Crystal	Symmetry	Theory	Result
cubic Ga7Zn	Fm-3m	r2SCAN meta-GGA	mean Bader charge (Zn) 0.11 e; mean Bader charge (Ga) -0.02 e
Pd9AuSb2	P4/mmm	r2SCAN meta-GGA	mean Bader charge (Pd) -0.13 e; mean Bader charge (Au) -0.21 e; mean Bader charge (Sb) 0.70 e
orthorhombic MnCoFr2S4	Fddd	r2SCAN+rVV10	mean Bader charge (Fr) 0.84 e; mean Bader charge (Co) 0.88 e; mean Bader charge (Mn) 1.15 e; mean Bader charge (S) -0.93 e
triclinic C13H22N2O2	P-1	r2SCAN+rVV10	mean Bader charge (C) 0.30 e; mean Bader charge (H) 0.06 e; mean Bader charge (O) -1.26 e; mean Bader charge (N) -1.32 e
monoclinic Nb8Ta3	C2/m	r2SCAN meta-GGA	mean Bader charge (Ta) -0.13 e; mean Bader charge (Nb) 0.05 e
LaPt3P	I4mm	r2SCAN meta-GGA	mean Bader charge (La) 1.70 e; mean Bader charge (Pt) -0.58 e; mean Bader charge (P) 0.05 e
tetragonal AuAg3Pd12	P4/mmm	r2SCAN meta-GGA	mean Bader charge (Pd) -0.03 e; mean Bader charge (Ag) 0.16 e; mean Bader charge (Au) -0.15 e
tetragonal Sn4CuIr3Ca2	P-4m2	r2SCAN meta-GGA	mean Bader charge (Ca) 1.46 e; mean Bader charge (Ir) -1.46 e; mean Bader charge (Cu) -0.16 e; mean Bader charge (Sn) 0.40 e
rhombohedral Li2KSbCl6	R-3	r2SCAN+rVV10	mean Bader charge (K) 0.88 e; mean Bader charge (Li) 0.91 e; mean Bader charge (Sb) 1.70 e; mean Bader charge (Cl) -0.74 e
RbNi4As3	P4/mmm	r2SCAN meta-GGA	mean Bader charge (Rb) 0.76 e; mean Bader charge (Ni) 0.12 e; mean Bader charge (As) -0.41 e
orthorhombic Ru5VNb2	Pbam	r2SCAN meta-GGA	mean Bader charge (Nb) 1.32 e; mean Bader charge (V) 1.15 e; mean Bader charge (Ru) -0.76 e
Lu3Co11B4	P6/mmm	r2SCAN meta-GGA	mean Bader charge (Lu) 1.62 e; mean Bader charge (Co) -0.26 e; mean Bader charge (B) -0.49 e
rhombohedral AlPdSrBa	R3m	r2SCAN+rVV10	mean Bader charge (Ba) 0.86 e; mean Bader charge (Sr) 0.87 e; mean Bader charge (Pd) -2.27 e; mean Bader charge (Al) 0.53 e
PrBi2O4Br	P4/mmm	r2SCAN meta-GGA	mean Bader charge (Pr) 2.26 e; mean Bader charge (Bi) 1.87 e; mean Bader charge (O) -1.32 e; mean Bader charge (Br) -0.72 e
monoclinic gadolinium niobate	P2/c	r2SCAN meta-GGA	mean Bader charge (Gd) 2.23 e; mean Bader charge (Nb) 2.82 e; mean Bader charge (O) -1.26 e
monoclinic rubidium metasilicate	P21/c	r2SCAN meta-GGA	mean Bader charge (Rb) 0.86 e; mean Bader charge (Si) 3.29 e; mean Bader charge (O) -1.67 e
orthorhombic PdCo2K2Se4	Fmmm	r2SCAN meta-GGA	mean Bader charge (K) 0.82 e; mean Bader charge (Co) 0.49 e; mean Bader charge (Pd) -0.02 e; mean Bader charge (Se) -0.65 e
monoclinic Sn3Au8Ba3	C2/m	r2SCAN meta-GGA	mean Bader charge (Ba) 1.36 e; mean Bader charge (Au) -0.68 e; mean Bader charge (Sn) 0.45 e
C10H14CdN4O4	P-1	r2SCAN+rVV10	mean Bader charge (Cd) 1.39 e; mean Bader charge (C) 0.51 e; mean Bader charge (O) -1.28 e; mean Bader charge (N) -0.84 e; mean Bader charge (H) 0.14 e
rhombohedral Mg9CaSr2	R-3m	r2SCAN meta-GGA	mean Bader charge (Sr) 1.18 e; mean Bader charge (Ca) 1.34 e; mean Bader charge (Mg) -0.41 e
monoclinic In9Au11	C2/m	r2SCAN meta-GGA	mean Bader charge (Au) -0.61 e; mean Bader charge (In) 0.75 e
monoclinic PtPd5Ba12	C2/m	r2SCAN+rVV10	mean Bader charge (Ba) 0.82 e; mean Bader charge (Pd) -1.62 e; mean Bader charge (Pt) -1.77 e
monoclinic C8H14N4NiO8	C2/c	r2SCAN+rVV10	mean Bader charge (Ni) 1.32 e; mean Bader charge (C) 0.93 e; mean Bader charge (O) -1.26 e; mean Bader charge (N) -1.33 e; mean Bader charge (H) 0.47 e
monoclinic SrLi2K2F7	C2/m	r2SCAN meta-GGA	mean Bader charge (K) 0.89 e; mean Bader charge (Li) 0.91 e; mean Bader charge (Sr) 1.73 e; mean Bader charge (F) -0.76 e